Simulation summary

hexagonal CoNi7 (P-6m2) by PBEsol+DMFT -> computed energy gap 0.00 eV
C6H4S4 (P21/c), at 1.5 GPa by DD-RSH-CAM -> computed energy gap 2.74 eV
CsCl-type CoSi (Pm-3m), -4.5% biaxial strain in the (001) plane by GW (G₀W₀@PBEsol) -> computed energy gap 0.00 eV
tetragonal Ru8Ga (I4/mmm) by HSEsol -> computed energy gap 0.00 eV
rock-salt RbF (Fm-3m), +1% uniaxial strain along [001] by HSE06@PBE -> computed energy gap 7.76 eV; vs experimental value: unstrained RbF (rock salt, Fm-3m): band gap 10.3 eV (mostly low-temperature values)
monoclinic Ti2Rh2ZnGa (C2/m) by SCAN+rVV10 -> computed energy gap 0.00 eV
YHfNO2 (I212121) by TASK -> computed energy gap 3.62 eV
Hg3S2Se (P63mc) by MS0 -> computed energy gap 0.00 eV
LaNi2Ga (P63/mmc) by PBEsol -> computed energy gap 0.00 eV
trigonal NbPt4Se8Te2 (P3m1), +0.8% biaxial strain in the (0001) plane by rMS-RPBEl -> computed energy gap 0.00 eV
monoclinic In4N3P (Cc) by PBEsol -> computed energy gap 0.00 eV
monoclinic RuInSe4 (P21/c) by HSE06 -> computed energy gap 0.00 eV
monoclinic Pb2YNbO6 (C2/m) by HSE06 -> computed energy gap 3.13 eV
trigonal Mo3Se4Te2 (P3m1), at 2 GPa by r²SCANh -> computed energy gap 1.03 eV
triclinic Zr8OsRu (P-1), +1.6% uniaxial strain along [001], other dimensions held by HISS -> computed energy gap 0.00 eV
orthorhombic MgCdCo2O4 (Cmmm) by vdW-DF-cx -> computed energy gap 0.00 eV